Calculated properties

first transition state in the aqueous cleavage of the Ti-N bond of TiF3-NHTi(OH)3 (a cluster model of the oxidised surface of a nitride of Ti) by HF2⁻, 3 further explicit waters, etchant at 1 mol/L, a path on which the metal first binds the new group; at this point: Ti-F forms and H transfer; ωB97M-V/SMD//B3LYP-D4; Wiberg index of the scissile Ti–N bond to the leaving group 0.45; IAO-derived charge of the titanium center 1.61 e; intrinsic atomic orbital (IAO) charge of the departing nitrogen -0.94 e; Wiberg bond index of the forming Ti–F bond 0.20